LaTiSbO6 in P312, (11-22) surface; r²SCAN; surface formation energy 1.04 J m-2